Computed values

crystal; system; functional; remark; result
SiHI2 on NiSi(111), Ni/Si-terminated, precovered with EtCp at 1.9 nm⁻²; simulation cell of 1.54 nm² in the surface plane; rev-vdW-DF2; -; "shortest bond from adsorbate Si to surface Si 2.37 Å; longest I-Si bond length within the adsorbate 2.52 Å; Si-H bond length within the adsorbate 1.50 Å"
SiH2CH3 adsorbed on Si-terminated PtSi(011) (axes b < a < c) precovered with 4.4 PF3 per nm²; simulation cell of 1.58 nm² in the surface plane; rev-vdW-DF2; "the layer rearranges into a lower form than its reference; the search may have missed a lower arrangement of the layer"; "shortest bond from adsorbate Si to surface Si 2.39 Å; C-H bond length within the adsorbate 1.10 Å; C-Si bond length within the adsorbate 1.88 Å; longest Si-H bond length within the adsorbate 1.50 Å"